CaFeTeO6 (C2, No. 5) by r2SCAN+rVV10 → net magnetic moment μ 0.00 Bohr magnetons per atom
Al4GeC4 (P63mc) by r2SCAN+rVV10 → net magnetic moment μ 0.00 Bohr magnetons per atom
B1 ZnO by DFT-r2SCAN → net magnetic moment μ 0.00 Bohr magnetons per atom [measured: ZnO (P63mc): saturation moment per atom = 0.0045 μB (298 K, defect-induced, 480 nm sputtered oxygen-tuned film; thicker films diamagnetic, SQUID magnetometry)]
ordered Sr0.5Ca0.5O (I41/amd, No. 141) by DFT-r2SCAN → net magnetic moment μ 0.00 Bohr magnetons per atom
Cu2Ga2Se3S (C2) by DFT-HSE06 → net magnetic moment μ 0.00 Bohr magnetons per atom
AlB2-type CrB2 by DFT-PBEsol → net magnetic moment μ 0.00 Bohr magnetons per atom
α-ZnSO4 by DFT-r2SCAN → net magnetic moment μ 0.00 Bohr magnetons per atom
UPdSb2 (P4/nmm, No. 129) by r2SCAN+rVV10 → net magnetic moment μ 0.00 Bohr magnetons per atom
Zn4CoSn3P16O48 (P1) by DFT-r2SCAN (remark: the magnetic order is undecided) → net magnetic moment μ 0.04 Bohr magnetons per atom
Hf3Co2In3 (P-62m, No. 189) by DFT-r2SCAN → net magnetic moment μ 0.00 Bohr magnetons per atom
Mn2Ge (Pnma, No. 62) by DFT-r2SCAN → net magnetic moment μ 0.00 Bohr magnetons per atom
CsNb6S8 (P-3, No. 147) by DFT-r2SCAN → net magnetic moment μ 0.00 Bohr magnetons per atom
Zr5RuSb3 (P63/mcm, No. 193) by DFT-r2SCAN → net magnetic moment μ 0.00 Bohr magnetons per atom
La3Pt4Al7 (C2/m, No. 12) by r2SCAN+rVV10 → net magnetic moment μ 0.00 Bohr magnetons per atom
Sr4Ca11TiO16 (I4/mmm, No. 139) by r2SCAN0 (remark: the magnetic order is undecided) → net magnetic moment μ 0.00 Bohr magnetons per atom
U2O5 (Pbam, No. 55) by DFT-r2SCAN → net magnetic moment μ 0.00 Bohr magnetons per atom
HfTe4 (P4/mcc, No. 124) by DFT-HSE06 → net magnetic moment μ 0.00 Bohr magnetons per atom
Ho3PdGe3 (C2/m, No. 12) by DFT-r2SCAN (remark: 4f moments left out) → net magnetic moment μ 0.00 Bohr magnetons per atom
CsLaCdSe3 (Cmcm, No. 63) by DFT-HSE06 → net magnetic moment μ 0.00 Bohr magnetons per atom
Zr2AuSb3 (P-4m2, No. 115) by r2SCAN+rVV10 → net magnetic moment μ 0.00 Bohr magnetons per atom
Sc5Sb3 (Pnma, No. 62) by r2SCAN+rVV10 (remark: the magnetic order is undecided) → net magnetic moment μ 0.00 Bohr magnetons per atom
DyCuW2O8 (P2/c, No. 13) by DFT-r2SCAN (remark: 4f moments left out) → net magnetic moment μ 0.00 Bohr magnetons per atom
Sr5Bi2Te2S6 (P-3m1, No. 164) by r2SCAN+rVV10 → net magnetic moment μ 0.00 Bohr magnetons per atom
Nd3NSe3 (Pnma, No. 62) by r2SCAN+D4 (remark: 4f moments left out) → net magnetic moment μ 0.00 Bohr magnetons per atom
Hf3Tc2Pt (P4/mmm, No. 123) by DFT-r2SCAN → net magnetic moment μ 0.00 Bohr magnetons per atom
BeGeAsP (Cc) by DFT-r2SCAN → net magnetic moment μ 0.00 Bohr magnetons per atom
BaLaO (P4/nmm) by DFT-PBEsol → net magnetic moment μ 0.00 Bohr magnetons per atom
Na2ZnGeO4 (Pc) by r2SCAN+rVV10 → net magnetic moment μ 0.00 Bohr magnetons per atom
LiLa4NiO8 (Cmmm, No. 65) by DFT-r2SCAN → net magnetic moment μ 0.00 Bohr magnetons per atom
MgTe (F-43m) by r2SCAN+rVV10 → net magnetic moment μ 0.00 Bohr magnetons per atom
TaWB2 (Amm2, No. 38) by DFT-r2SCAN → net magnetic moment μ 0.00 Bohr magnetons per atom
B20 OsSi by r2SCANh → net magnetic moment μ 0.00 Bohr magnetons per atom